When C2H5* + O* -> C2H4* + OH* on Co (0001) is calculated with RPBE//rev-vdW-DF2, the E_a relative to separately adsorbed reactants is 1.04 eV.
When O adatom layer on the Si-terminated (112) face of tetragonal-phase WSi2 (slab area 1.24 × 10⁻¹⁴ cm² per cell) is calculated with rev-vdW-DF2, the work function at a coverage of 0.8 per nm² is 4.65 eV and the mean Bader charge per adsorbate at 0.8 per nm² is -1.62 e.
When rock salt AlN with Gd on 8.33% of the cation sites (stress-free, one quasi-random Al44Gd4N48 cell) is calculated with r²SCAN+rVV10, the V/N_cation is 17.84 Å^3.
We ran ωB97X-D3(BJ) on the transition state of the gas-phase silylation IrCp(CO)2 + SiH4 → Ir(SiH3)(CO)2 + CpH (reaction step 2 of 2 on the singlet potential energy surface) and found that its Ir-C internuclear distance for the bond broken in going from reactants to products is 2.11 Å, its MBO of the Ir–C bond that breaks in the reaction is 1.27, its H-Si internuclear distance for the bond broken in going from reactants to products is 2.80 Å, its MBO of the H–Si bond that breaks in the reaction is 0.03, its r(Ir–Si) for the bond made in the reaction is 2.37 Å and its Mayer bond order of the Ir–Si bond formed in the reaction is 0.88.